First-principles data

Crystal & Space group & System & Method & Filled surface-state position with respect to the VB maximum [eV] & Direction-averaged surface stress (tensile positive) [N/m] \\
\hline
BaMoF$_6$(1-10) surface & P-1 & terminated by F over F and F & r2SCAN+U & 0.38 & 0.6 \\